Relaxed structures from a DFT study of the reaction AsH3(g) + CH3* → AsH2* + CH4(g) (exchange with a surface group; the molecule's H atom bonds to the surface group's C atom, and the rest of the molecule stays on the surface) at a surface In atom at the trench's edge on otherwise clean InAs(001)-β2(2×4)

They can include metastable forms and reference structures, such as a clean host or a free molecule. Learned potentials proposed many of the starting structures, and made any amorphous part.

A slab (As57CH31In44), relaxed in r2SCAN+rVV10 with the first 56 atoms held:
133
Lattice="17.2042 0 0 0 17.2042 0 0 0 25" pbc="T T F"
H 0.987 0 6
H 3.314 0 6
H 7.615 0 6
H 9.589 0 6
H 11.916 0 6
H 16.217 0 6
H 3.314 4.301 6
H 5.288 4.301 6
H 7.615 4.301 6
H 11.916 4.301 6
H 13.89 4.301 6
H 16.217 4.301 6
H 0.987 8.602 6
H 3.314 8.602 6
H 7.615 8.602 6
H 9.589 8.602 6
H 11.916 8.602 6
H 16.217 8.602 6
H 3.314 12.903 6
H 5.288 12.903 6
H 7.615 12.903 6
H 11.916 12.903 6
H 13.89 12.903 6
H 16.217 12.903 6
As 2.15 0 6.994
As 6.452 0 6.994
As 10.753 0 6.994
As 15.054 0 6.994
As 2.15 4.301 6.994
As 6.452 4.301 6.994
As 10.753 4.301 6.994
As 15.054 4.301 6.994
As 2.15 8.602 6.994
As 6.452 8.602 6.994
As 10.753 8.602 6.994
As 15.054 8.602 6.994
As 2.15 12.903 6.994
As 6.452 12.903 6.994
As 10.753 12.903 6.994
As 15.054 12.903 6.994
In 2.15 2.15 8.514
In 6.452 2.15 8.514
In 10.753 2.15 8.514
In 15.054 2.15 8.514
In 2.15 6.452 8.514
In 6.452 6.452 8.514
In 10.753 6.452 8.514
In 15.054 6.452 8.514
In 2.15 10.753 8.514
In 6.452 10.753 8.514
In 10.753 10.753 8.514
In 15.054 10.753 8.514
In 2.15 15.054 8.514
In 6.452 15.054 8.514
In 10.753 15.054 8.514
In 15.054 15.054 8.514
As 12.898 2.11 9.969
As 0.048 2.25 9.963
As 4.323 2.174 10.025
As 8.62 2.268 10.024
As 8.618 6.334 10.017
As 4.324 6.42 10.029
As 12.899 10.72 9.963
As 4.323 10.791 10.023
As 8.624 10.822 10.035
As 0.048 10.857 9.964
As 4.326 15.027 10.029
As 8.62 14.956 10.026
As 12.972 6.445 10.141
As 17.193 6.422 10.126
As 12.974 15.048 10.133
As 17.191 15.019 10.131
In 8.711 0.015 11.361
In 4.372 8.609 11.445
In 8.734 8.557 11.382
In 4.389 -0.001 11.467
In 16.979 0.125 11.476
In 16.954 8.73 11.47
In 13.314 0.074 11.56
In 13.089 4.171 11.623
In 4.424 4.293 11.629
In 13.287 8.694 11.564
In 13.173 12.787 11.589
In 4.432 12.907 11.637
In 17.134 4.235 11.68
In 8.699 4.314 11.722
In 17.129 12.83 11.697
In 8.68 12.892 11.687
As 2.096 0.01 12.841
As 6.574 0.001 12.85
As 10.953 8.545 12.836
As 2.083 8.622 12.829
As 6.564 8.621 12.828
As 10.947 17.189 12.797
As 15.119 3.436 13.221
As 2.24 4.293 13.201
As 10.856 4.3 13.215
As 2.248 12.908 13.205
As 10.889 12.905 13.206
As 15.17 0.93 13.256
As 6.53 4.265 13.308
As 15.161 9.514 13.26
As 15.117 12.018 13.254
As 6.539 12.911 13.321
In 2.896 1.987 14.338
In 2.844 6.62 14.305
In 2.885 10.598 14.327
In 10.253 10.587 14.278
In 2.898 15.223 14.321
In 10.184 15.212 14.307
In 10.399 1.974 14.403
In 6.397 6.657 14.546
In 11 6.593 14.623
In 6.531 10.522 14.635
In 6.566 1.885 14.678
In 6.556 15.303 14.657
H 13.5 5.928 15.481
H 14.019 2.692 15.843
As 8.684 7.453 15.765
C 12.695 6.474 15.976
As 12.716 1.998 16.135
As 8.663 1.253 16.232
As 4.422 7.357 16.23
H 13.043 7.474 16.234
As 4.456 9.84 16.239
As 8.661 9.89 16.208
As 4.458 15.959 16.245
As 4.456 1.24 16.254
As 8.654 15.972 16.252
H 13.279 0.721 16.697
H 12.404 5.947 16.885
H 8.64 7.024 17.215
H 12.425 2.653 17.461

A slab (As57CH31In44), relaxed in r2SCAN+rVV10 with the first 56 atoms held:
133
Lattice="17.2042 0 0 0 17.2042 0 0 0 25" pbc="T T F"
H 0.987 0 6
H 3.314 0 6
H 7.615 0 6
H 9.589 0 6
H 11.916 0 6
H 16.217 0 6
H 3.314 4.301 6
H 5.288 4.301 6
H 7.615 4.301 6
H 11.916 4.301 6
H 13.89 4.301 6
H 16.217 4.301 6
H 0.987 8.602 6
H 3.314 8.602 6
H 7.615 8.602 6
H 9.589 8.602 6
H 11.916 8.602 6
H 16.217 8.602 6
H 3.314 12.903 6
H 5.288 12.903 6
H 7.615 12.903 6
H 11.916 12.903 6
H 13.89 12.903 6
H 16.217 12.903 6
As 2.15 0 6.994
As 6.452 0 6.994
As 10.753 0 6.994
As 15.054 0 6.994
As 2.15 4.301 6.994
As 6.452 4.301 6.994
As 10.753 4.301 6.994
As 15.054 4.301 6.994
As 2.15 8.602 6.994
As 6.452 8.602 6.994
As 10.753 8.602 6.994
As 15.054 8.602 6.994
As 2.15 12.903 6.994
As 6.452 12.903 6.994
As 10.753 12.903 6.994
As 15.054 12.903 6.994
In 2.15 2.15 8.514
In 6.452 2.15 8.514
In 10.753 2.15 8.514
In 15.054 2.15 8.514
In 2.15 6.452 8.514
In 6.452 6.452 8.514
In 10.753 6.452 8.514
In 15.054 6.452 8.514
In 2.15 10.753 8.514
In 6.452 10.753 8.514
In 10.753 10.753 8.514
In 15.054 10.753 8.514
In 2.15 15.054 8.514
In 6.452 15.054 8.514
In 10.753 15.054 8.514
In 15.054 15.054 8.514
As 12.898 2.112 9.969
As 0.049 2.249 9.964
As 4.323 2.173 10.025
As 8.619 2.267 10.024
As 8.619 6.334 10.017
As 4.325 6.421 10.029
As 12.898 10.721 9.963
As 4.323 10.79 10.023
As 8.625 10.82 10.036
As 0.048 10.859 9.963
As 4.325 15.027 10.03
As 8.62 14.953 10.025
As 12.971 6.446 10.139
As 17.194 6.422 10.125
As 12.974 15.048 10.133
As 17.191 15.02 10.132
In 8.705 0.013 11.358
In 4.377 8.608 11.448
In 8.741 8.556 11.384
In 4.384 -0.001 11.47
In 16.979 0.127 11.479
In 16.958 8.731 11.467
In 13.313 0.075 11.558
In 13.088 4.174 11.623
In 4.422 4.292 11.627
In 13.289 8.695 11.563
In 13.172 12.787 11.591
In 4.433 12.907 11.634
In 17.132 4.234 11.681
In 8.698 4.313 11.722
In 17.129 12.833 11.698
In 8.682 12.889 11.688
As 2.093 0.009 12.847
As 10.958 8.54 12.841
As 2.085 8.622 12.828
As 6.569 8.621 12.829
As 10.943 17.186 12.792
As 6.571 0.001 12.85
As 15.116 3.438 13.222
As 2.24 4.291 13.202
As 10.855 4.3 13.214
As 2.25 12.908 13.204
As 10.89 12.901 13.208
As 15.167 0.932 13.257
As 6.529 4.264 13.307
As 15.164 9.512 13.259
As 15.118 12.015 13.255
As 6.541 12.91 13.321
In 2.897 1.987 14.341
In 2.843 6.619 14.305
In 2.885 10.598 14.326
In 10.255 10.582 14.283
In 2.899 15.221 14.322
In 10.184 15.211 14.307
In 10.398 1.971 14.395
In 6.392 6.656 14.544
In 10.995 6.588 14.631
In 6.532 10.522 14.636
In 6.568 1.886 14.678
In 6.559 15.302 14.658
H 13.576 6.236 15.447
As 8.679 7.45 15.766
H 14.014 2.72 15.874
C 12.669 6.464 16.007
As 12.723 1.991 16.134
As 8.666 1.253 16.229
As 4.42 7.356 16.231
As 4.455 9.84 16.239
As 8.66 9.888 16.211
As 4.459 15.958 16.245
As 4.457 1.238 16.255
As 8.656 15.973 16.252
H 12.797 7.407 16.535
H 13.31 0.714 16.671
H 12.485 5.668 16.729
H 8.637 7.018 17.215
H 12.405 2.606 17.474

A slab (As57CH31In44), relaxed in r2SCAN+rVV10 with the first 56 atoms held:
133
Lattice="17.2042 0 0 0 17.2042 0 0 0 25" pbc="T T F"
H 0.987 0 6
H 3.314 0 6
H 7.615 0 6
H 9.589 0 6
H 11.916 0 6
H 16.217 0 6
H 3.314 4.301 6
H 5.288 4.301 6
H 7.615 4.301 6
H 11.916 4.301 6
H 13.89 4.301 6
H 16.217 4.301 6
H 0.987 8.602 6
H 3.314 8.602 6
H 7.615 8.602 6
H 9.589 8.602 6
H 11.916 8.602 6
H 16.217 8.602 6
H 3.314 12.903 6
H 5.288 12.903 6
H 7.615 12.903 6
H 11.916 12.903 6
H 13.89 12.903 6
H 16.217 12.903 6
As 2.15 0 6.994
As 6.452 0 6.994
As 10.753 0 6.994
As 15.054 0 6.994
As 2.15 4.301 6.994
As 6.452 4.301 6.994
As 10.753 4.301 6.994
As 15.054 4.301 6.994
As 2.15 8.602 6.994
As 6.452 8.602 6.994
As 10.753 8.602 6.994
As 15.054 8.602 6.994
As 2.15 12.903 6.994
As 6.452 12.903 6.994
As 10.753 12.903 6.994
As 15.054 12.903 6.994
In 2.15 2.15 8.514
In 6.452 2.15 8.514
In 10.753 2.15 8.514
In 15.054 2.15 8.514
In 2.15 6.452 8.514
In 6.452 6.452 8.514
In 10.753 6.452 8.514
In 15.054 6.452 8.514
In 2.15 10.753 8.514
In 6.452 10.753 8.514
In 10.753 10.753 8.514
In 15.054 10.753 8.514
In 2.15 15.054 8.514
In 6.452 15.054 8.514
In 10.753 15.054 8.514
In 15.054 15.054 8.514
As 12.898 2.108 9.968
As 4.323 2.172 10.025
As 0.049 2.251 9.962
As 8.62 2.269 10.024
As 8.62 6.334 10.018
As 4.325 6.421 10.029
As 12.898 10.72 9.964
As 4.324 10.788 10.024
As 8.624 10.823 10.034
As 0.048 10.86 9.963
As 4.325 15.026 10.029
As 8.62 14.95 10.024
As 12.971 6.445 10.142
As 17.194 6.422 10.124
As 17.191 15.021 10.132
As 12.973 15.051 10.136
In 8.699 0.012 11.351
In 8.739 8.559 11.381
In 4.379 -0.002 11.468
In 16.974 0.129 11.478
In 4.378 8.607 11.45
In 16.959 8.731 11.467
In 13.32 0.077 11.564
In 13.103 4.168 11.619
In 4.423 4.292 11.626
In 13.288 8.694 11.567
In 13.173 12.787 11.59
In 4.432 12.906 11.633
In 17.13 4.235 11.68
In 8.705 4.315 11.724
In 17.129 12.834 11.697
In 8.681 12.89 11.691
As 2.09 0.008 12.844
As 6.567 -0.002 12.846
As 10.954 8.544 12.835
As 2.086 8.621 12.83
As 6.571 8.621 12.83
As 10.939 17.192 12.791
As 15.12 3.438 13.228
As 2.241 4.292 13.2
As 10.868 4.3 13.223
As 2.249 12.907 13.204
As 10.89 12.906 13.208
As 15.172 0.933 13.263
As 6.531 4.266 13.305
As 15.165 9.514 13.259
As 15.118 12.017 13.255
As 6.539 12.908 13.32
In 2.891 1.986 14.339
In 2.845 6.617 14.306
In 2.886 10.597 14.327
In 10.255 10.586 14.281
In 2.895 15.22 14.322
In 10.186 15.215 14.307
In 10.306 1.982 14.359
In 6.399 6.657 14.548
In 11.007 6.598 14.631
In 6.534 10.521 14.638
In 6.556 1.886 14.67
In 6.555 15.3 14.654
H 13.23 2.95 15.406
H 13.523 5.953 15.443
H 12.344 0.962 15.659
As 8.689 7.451 15.767
C 12.731 6.512 15.945
As 8.653 1.247 16.235
As 4.424 7.355 16.231
H 13.083 7.519 16.167
As 4.457 9.839 16.24
As 8.664 9.889 16.211
As 4.458 15.958 16.243
As 4.455 1.237 16.254
As 8.651 15.968 16.251
As 13.098 1.954 16.545
H 12.463 6.006 16.872
H 11.799 2.582 17.03
H 8.648 7.021 17.216

A slab (As57CH31In44), relaxed in r2SCAN+rVV10 with the first 56 atoms held:
133
Lattice="17.2042 0 0 0 17.2042 0 0 0 25" pbc="T T F"
H 0.987 0 6
H 3.314 0 6
H 7.615 0 6
H 9.589 0 6
H 11.916 0 6
H 16.217 0 6
H 3.314 4.301 6
H 5.288 4.301 6
H 7.615 4.301 6
H 11.916 4.301 6
H 13.89 4.301 6
H 16.217 4.301 6
H 0.987 8.602 6
H 3.314 8.602 6
H 7.615 8.602 6
H 9.589 8.602 6
H 11.916 8.602 6
H 16.217 8.602 6
H 3.314 12.903 6
H 5.288 12.903 6
H 7.615 12.903 6
H 11.916 12.903 6
H 13.89 12.903 6
H 16.217 12.903 6
As 2.15 0 6.994
As 6.452 0 6.994
As 10.753 0 6.994
As 15.054 0 6.994
As 2.15 4.301 6.994
As 6.452 4.301 6.994
As 10.753 4.301 6.994
As 15.054 4.301 6.994
As 2.15 8.602 6.994
As 6.452 8.602 6.994
As 10.753 8.602 6.994
As 15.054 8.602 6.994
As 2.15 12.903 6.994
As 6.452 12.903 6.994
As 10.753 12.903 6.994
As 15.054 12.903 6.994
In 2.15 2.15 8.514
In 6.452 2.15 8.514
In 10.753 2.15 8.514
In 15.054 2.15 8.514
In 2.15 6.452 8.514
In 6.452 6.452 8.514
In 10.753 6.452 8.514
In 15.054 6.452 8.514
In 2.15 10.753 8.514
In 6.452 10.753 8.514
In 10.753 10.753 8.514
In 15.054 10.753 8.514
In 2.15 15.054 8.514
In 6.452 15.054 8.514
In 10.753 15.054 8.514
In 15.054 15.054 8.514
As 12.898 2.112 9.965
As 4.322 2.172 10.024
As 0.049 2.255 9.964
As 8.619 2.268 10.025
As 8.619 6.348 10.017
As 4.324 6.422 10.03
As 12.898 10.722 9.967
As 4.323 10.788 10.025
As 8.623 10.824 10.033
As 0.049 10.852 9.964
As 8.62 14.938 10.024
As 4.326 15.025 10.03
As 12.973 6.443 10.142
As 17.191 6.415 10.131
As 17.194 15.027 10.127
As 12.972 15.052 10.132
In 8.698 0.002 11.34
In 8.737 8.57 11.393
In 4.382 -0.001 11.468
In 16.975 0.132 11.478
In 4.376 8.608 11.452
In 16.963 8.726 11.471
In 13.33 0.078 11.552
In 13.11 4.166 11.621
In 4.418 4.292 11.624
In 13.269 8.692 11.571
In 13.147 12.794 11.595
In 4.441 12.905 11.636
In 17.113 4.228 11.698
In 8.7 4.325 11.713
In 17.156 12.839 11.68
In 8.683 12.878 11.7
As 2.093 0.011 12.846
As 10.942 8.549 12.838
As 2.084 8.619 12.834
As 6.565 8.623 12.835
As 6.573 17.202 12.844
As 10.947 17.19 12.78
As 2.239 4.29 13.202
As 10.868 4.302 13.216
As 15.134 12.036 13.222
As 2.256 12.908 13.206
As 10.882 12.895 13.208
As 15.17 0.918 13.263
As 15.104 3.42 13.252
As 6.53 4.268 13.301
As 15.159 9.53 13.25
As 6.542 12.901 13.327
In 2.903 1.987 14.339
In 10.239 1.982 14.292
In 2.844 6.613 14.31
In 2.885 10.596 14.331
In 2.902 15.223 14.32
In 10.205 15.211 14.294
In 10.419 10.567 14.405
In 6.393 6.657 14.549
In 10.992 6.599 14.622
In 6.563 15.295 14.648
In 6.568 1.889 14.662
In 6.543 10.514 14.655
H 13.551 7.063 15.456
As 8.68 7.448 15.769
H 13.972 11.412 15.784
C 12.728 6.525 15.929
H 13.018 5.485 16.075
As 12.739 10.614 16.117
As 8.682 1.236 16.23
As 4.418 7.354 16.235
As 4.447 9.84 16.243
As 8.649 9.885 16.221
As 4.468 15.956 16.24
As 8.665 15.957 16.237
As 4.473 1.235 16.252
H 13.416 9.373 16.626
H 12.502 6.977 16.895
H 8.64 6.999 17.213
H 12.446 11.228 17.462

A slab (As57CH31In44), relaxed in r2SCAN+rVV10 with the first 56 atoms held:
133
Lattice="17.2042 0 0 0 17.2042 0 0 0 25" pbc="T T F"
H 0.987 0 6
H 3.314 0 6
H 7.615 0 6
H 9.589 0 6
H 11.916 0 6
H 16.217 0 6
H 3.314 4.301 6
H 5.288 4.301 6
H 7.615 4.301 6
H 11.916 4.301 6
H 13.89 4.301 6
H 16.217 4.301 6
H 0.987 8.602 6
H 3.314 8.602 6
H 7.615 8.602 6
H 9.589 8.602 6
H 11.916 8.602 6
H 16.217 8.602 6
H 3.314 12.903 6
H 5.288 12.903 6
H 7.615 12.903 6
H 11.916 12.903 6
H 13.89 12.903 6
H 16.217 12.903 6
As 2.15 0 6.994
As 6.452 0 6.994
As 10.753 0 6.994
As 15.054 0 6.994
As 2.15 4.301 6.994
As 6.452 4.301 6.994
As 10.753 4.301 6.994
As 15.054 4.301 6.994
As 2.15 8.602 6.994
As 6.452 8.602 6.994
As 10.753 8.602 6.994
As 15.054 8.602 6.994
As 2.15 12.903 6.994
As 6.452 12.903 6.994
As 10.753 12.903 6.994
As 15.054 12.903 6.994
In 2.15 2.15 8.514
In 6.452 2.15 8.514
In 10.753 2.15 8.514
In 15.054 2.15 8.514
In 2.15 6.452 8.514
In 6.452 6.452 8.514
In 10.753 6.452 8.514
In 15.054 6.452 8.514
In 2.15 10.753 8.514
In 6.452 10.753 8.514
In 10.753 10.753 8.514
In 15.054 10.753 8.514
In 2.15 15.054 8.514
In 6.452 15.054 8.514
In 10.753 15.054 8.514
In 15.054 15.054 8.514
As 12.898 2.106 9.969
As 4.323 2.173 10.025
As 0.048 2.257 9.963
As 8.62 2.27 10.025
As 8.618 6.338 10.016
As 4.324 6.422 10.029
As 12.899 10.718 9.963
As 4.323 10.79 10.024
As 8.623 10.83 10.033
As 0.048 10.853 9.964
As 4.326 15.028 10.029
As 8.621 14.963 10.028
As 12.972 6.44 10.142
As 17.19 6.413 10.131
As 12.973 15.042 10.132
As 17.193 15.011 10.127
In 8.714 0.021 11.367
In 4.373 8.609 11.448
In 8.731 8.564 11.377
In 4.39 0 11.469
In 16.992 0.121 11.457
In 16.956 8.724 11.468
In 13.312 0.065 11.555
In 13.089 4.164 11.625
In 4.418 4.294 11.627
In 13.286 8.691 11.563
In 13.17 12.783 11.592
In 4.435 12.908 11.635
In 17.119 4.228 11.7
In 8.695 4.319 11.721
In 17.132 12.827 11.698
In 8.681 12.898 11.688
As 2.098 0.009 12.841
As 2.083 8.621 12.831
As 6.566 8.625 12.828
As 10.949 8.555 12.827
As 10.951 17.199 12.808
As 6.575 0.004 12.851
As 15.185 0.9 13.236
As 15.1 3.406 13.24
As 2.237 4.292 13.205
As 10.854 4.31 13.211
As 2.251 12.908 13.204
As 10.889 12.911 13.21
As 6.525 4.268 13.306
As 15.161 9.511 13.257
As 15.118 12.013 13.254
As 6.541 12.915 13.323
In 2.896 1.986 14.339
In 2.845 6.619 14.309
In 2.885 10.597 14.327
In 10.252 10.591 14.28
In 2.901 15.222 14.32
In 10.185 15.219 14.313
In 10.402 1.989 14.409
In 6.397 6.66 14.544
In 11.003 6.603 14.612
In 6.532 10.526 14.636
In 6.565 1.891 14.677
In 6.562 15.308 14.66
H 13.508 5.969 15.488
As 8.686 7.453 15.76
H 14.121 1.62 15.924
C 12.713 6.556 15.95
H 13.072 7.57 16.128
As 8.661 1.267 16.234
As 12.721 2.114 16.165
As 4.424 7.359 16.231
As 4.457 9.843 16.239
As 8.662 9.89 16.21
As 4.459 15.959 16.244
As 4.456 1.239 16.255
As 8.657 15.985 16.259
H 13.082 3.486 16.664
H 12.429 6.103 16.9
H 8.647 7.02 17.209
H 12.512 1.488 17.521

A slab (As57CH31In44), relaxed in r2SCAN+rVV10 with the first 56 atoms held:
133
Lattice="17.2042 0 0 0 17.2042 0 0 0 25" pbc="T T F"
H 0.987 0 6
H 3.314 0 6
H 7.615 0 6
H 9.589 0 6
H 11.916 0 6
H 16.217 0 6
H 3.314 4.301 6
H 5.288 4.301 6
H 7.615 4.301 6
H 11.916 4.301 6
H 13.89 4.301 6
H 16.217 4.301 6
H 0.987 8.602 6
H 3.314 8.602 6
H 7.615 8.602 6
H 9.589 8.602 6
H 11.916 8.602 6
H 16.217 8.602 6
H 3.314 12.903 6
H 5.288 12.903 6
H 7.615 12.903 6
H 11.916 12.903 6
H 13.89 12.903 6
H 16.217 12.903 6
As 2.15 0 6.994
As 6.452 0 6.994
As 10.753 0 6.994
As 15.054 0 6.994
As 2.15 4.301 6.994
As 6.452 4.301 6.994
As 10.753 4.301 6.994
As 15.054 4.301 6.994
As 2.15 8.602 6.994
As 6.452 8.602 6.994
As 10.753 8.602 6.994
As 15.054 8.602 6.994
As 2.15 12.903 6.994
As 6.452 12.903 6.994
As 10.753 12.903 6.994
As 15.054 12.903 6.994
In 2.15 2.15 8.514
In 6.452 2.15 8.514
In 10.753 2.15 8.514
In 15.054 2.15 8.514
In 2.15 6.452 8.514
In 6.452 6.452 8.514
In 10.753 6.452 8.514
In 15.054 6.452 8.514
In 2.15 10.753 8.514
In 6.452 10.753 8.514
In 10.753 10.753 8.514
In 15.054 10.753 8.514
In 2.15 15.054 8.514
In 6.452 15.054 8.514
In 10.753 15.054 8.514
In 15.054 15.054 8.514
As 12.897 2.108 9.968
As 4.323 2.175 10.025
As 0.049 2.253 9.964
As 8.621 2.271 10.027
As 8.618 6.338 10.015
As 4.325 6.421 10.03
As 12.898 10.718 9.962
As 4.323 10.784 10.024
As 8.622 10.83 10.03
As 0.049 10.854 9.964
As 4.326 15.026 10.029
As 8.621 14.956 10.026
As 12.971 6.441 10.144
As 17.192 6.414 10.129
As 12.972 15.05 10.133
As 17.193 15.018 10.129
In 8.708 0.014 11.358
In 8.728 8.567 11.374
In 4.381 0 11.465
In 16.972 0.126 11.473
In 4.373 8.606 11.454
In 16.956 8.724 11.468
In 13.33 0.075 11.556
In 13.11 4.163 11.625
In 4.42 4.293 11.629
In 13.284 8.692 11.566
In 13.176 12.786 11.585
In 4.428 12.904 11.631
In 17.111 4.228 11.696
In 8.707 4.323 11.722
In 17.13 12.831 11.695
In 8.68 12.893 11.688
As 2.091 0.01 12.84
As 2.083 8.618 12.835
As 6.568 8.617 12.832
As 10.941 8.551 12.82
As 6.57 17.202 12.845
As 10.954 17.199 12.803
As 2.238 4.293 13.202
As 10.871 4.308 13.226
As 2.248 12.906 13.205
As 10.893 12.906 13.199
As 15.173 0.915 13.264
As 15.106 3.417 13.254
As 6.535 4.268 13.307
As 15.162 9.514 13.256
As 15.118 12.017 13.252
As 6.537 12.906 13.314
In 2.892 1.987 14.338
In 10.251 1.993 14.327
In 2.851 6.616 14.311
In 2.887 10.595 14.329
In 10.254 10.59 14.273
In 2.892 15.223 14.317
In 10.194 15.212 14.3
In 11.023 6.614 14.626
In 6.412 6.657 14.558
In 6.534 10.521 14.636
In 6.547 15.294 14.647
In 6.552 1.887 14.666
H 13.515 7.371 15.394
C 12.823 6.657 15.842
As 8.705 7.459 15.774
H 13.275 5.666 15.855
As 8.656 1.211 16.229
As 4.432 7.356 16.234
As 4.461 9.841 16.241
As 8.669 9.898 16.208
As 8.645 15.937 16.239
As 4.456 15.956 16.241
As 4.457 1.235 16.254
H 12.59 6.97 16.859
H 9.449 4.408 17.019
H 8.667 7.039 17.226
As 10.812 3.929 17.491
H 11.08 5.236 18.219
H 10.214 3.28 18.722

A slab (As57H27In44), relaxed in r2SCAN+rVV10 with the first 56 atoms held:
128
Lattice="17.2042 0 0 0 17.2042 0 0 0 25" pbc="T T F"
H 0.987 0 6
H 3.314 0 6
H 7.615 0 6
H 9.589 0 6
H 11.916 0 6
H 16.217 0 6
H 3.314 4.301 6
H 5.288 4.301 6
H 7.615 4.301 6
H 11.916 4.301 6
H 13.89 4.301 6
H 16.217 4.301 6
H 0.987 8.602 6
H 3.314 8.602 6
H 7.615 8.602 6
H 9.589 8.602 6
H 11.916 8.602 6
H 16.217 8.602 6
H 3.314 12.903 6
H 5.288 12.903 6
H 7.615 12.903 6
H 11.916 12.903 6
H 13.89 12.903 6
H 16.217 12.903 6
As 2.15 0 6.994
As 6.452 0 6.994
As 10.753 0 6.994
As 15.054 0 6.994
As 2.15 4.301 6.994
As 6.452 4.301 6.994
As 10.753 4.301 6.994
As 15.054 4.301 6.994
As 2.15 8.602 6.994
As 6.452 8.602 6.994
As 10.753 8.602 6.994
As 15.054 8.602 6.994
As 2.15 12.903 6.994
As 6.452 12.903 6.994
As 10.753 12.903 6.994
As 15.054 12.903 6.994
In 2.15 2.15 8.514
In 6.452 2.15 8.514
In 10.753 2.15 8.514
In 15.054 2.15 8.514
In 2.15 6.452 8.514
In 6.452 6.452 8.514
In 10.753 6.452 8.514
In 15.054 6.452 8.514
In 2.15 10.753 8.514
In 6.452 10.753 8.514
In 10.753 10.753 8.514
In 15.054 10.753 8.514
In 2.15 15.054 8.514
In 6.452 15.054 8.514
In 10.753 15.054 8.514
In 15.054 15.054 8.514
As 12.898 2.099 9.964
As 4.324 2.166 10.025
As 8.621 2.245 10.024
As 0.049 2.252 9.962
As 4.326 6.42 10.03
As 8.623 6.372 10.033
As 12.897 10.732 9.973
As 4.324 10.787 10.023
As 0.049 10.857 9.958
As 8.618 10.859 10.023
As 8.621 14.919 10.03
As 4.325 15.02 10.028
As 17.191 6.418 10.128
As 12.969 6.456 10.137
As 12.969 15.04 10.137
As 17.194 15.021 10.123
In 8.699 17.181 11.35
In 8.719 8.626 11.389
In 16.977 0.123 11.47
In 4.373 8.608 11.451
In 16.946 8.734 11.465
In 4.381 17.194 11.468
In 13.33 0.067 11.554
In 13.198 4.178 11.56
In 4.412 4.288 11.619
In 13.293 8.692 11.57
In 13.1 12.792 11.648
In 4.434 12.902 11.641
In 17.133 4.229 11.688
In 8.68 4.309 11.684
In 17.118 12.836 11.684
In 8.703 12.872 11.745
As 2.092 0.002 12.843
As 2.074 8.634 12.815
As 6.558 8.611 12.846
As 10.944 8.756 12.833
As 6.57 17.187 12.847
As 10.947 17.198 12.791
As 15.122 3.417 13.245
As 10.912 4.223 13.185
As 2.24 4.285 13.202
As 15.118 12.032 13.243
As 2.239 12.906 13.192
As 15.175 0.914 13.257
As 6.531 4.248 13.302
As 15.162 9.527 13.263
As 10.863 12.837 13.268
As 6.53 12.888 13.329
In 10.457 6.606 14.147
In 10.19 1.936 14.343
In 2.892 1.976 14.34
In 2.798 6.627 14.299
In 2.865 10.603 14.332
In 2.895 15.21 14.318
In 10.236 15.179 14.284
In 6.298 6.631 14.536
In 6.551 1.865 14.672
In 6.557 10.508 14.667
In 6.561 15.276 14.653
In 10.742 10.577 14.794
H 13.574 11.481 15.664
As 8.569 7.484 15.798
As 4.362 7.36 16.239
As 4.427 9.841 16.236
As 4.462 15.946 16.239
As 8.673 15.921 16.224
As 4.457 1.226 16.258
As 8.644 1.199 16.273
As 8.609 9.889 16.262
As 12.824 10.378 16.39
H 8.787 6.894 17.171
H 12.166 11.375 17.334
